Mg4Pt5V in P4/mmm, #123 by r²SCAN with spin–orbit coupling → orbital moment of V for c-axis magnetisation 0.010 Bohr magnetons, m_orb(V) for M ∥ a 0.031 Bohr magnetons
Al2Cu2FePdTi2 in P-4m2, #115 by r²SCAN with spin–orbit coupling → orbital moment of Fe for c-axis magnetisation 0.028 Bohr magnetons, m_orb(Fe) for M ∥ a 0.030 Bohr magnetons
C5H9GdN2O8 in C222_1, #20 by r²SCAN with spin–orbit coupling → m_orb(Gd) for M ∥ a 0.014 Bohr magnetons, Gd orbital moment for magnetization along the b axis 0.014 Bohr magnetons
AlFe8NbTa2 in P3m1, #156 by r²SCAN with spin–orbit coupling → orbital moment of Nb for c-axis magnetisation -0.026 Bohr magnetons, orbital moment of Al for c-axis magnetisation -0.005 Bohr magnetons, m_orb(Nb) for M ∥ a -0.028 Bohr magnetons, m_orb(Al) for M ∥ a -0.006 Bohr magnetons
Fe2InLa2 in Immm, #71 by r²SCAN with spin–orbit coupling → orbital moment of Fe for c-axis magnetisation 0.050 Bohr magnetons, Fe orbital magnetic moment (spin quantization axis along [1 −0.08 0]) 0.050 Bohr magnetons
B2MnRu5Y2 in P4/mbm, #127 by r²SCAN with spin–orbit coupling → orbital moment of Mn for c-axis magnetisation 0.021 Bohr magnetons, orbital moment of B for c-axis magnetisation -0.001 Bohr magnetons, m_orb(Mn) for M ∥ a 0.024 Bohr magnetons, m_orb(B) for M ∥ a -0.002 Bohr magnetons
FeGe4Ni3Y2 in P-4m2, #115 by r²SCAN with spin–orbit coupling → orbital moment of Fe for c-axis magnetisation 0.051 Bohr magnetons, m_orb(Fe) for M ∥ a 0.079 Bohr magnetons
MnO8Se2 in C2/m, #12 by r²SCAN with spin–orbit coupling → Mn orbital moment for magnetization along the b axis -0.016 Bohr magnetons, Mn orbital magnetic moment (spin quantization axis along [0.77 0 1]) -0.012 Bohr magnetons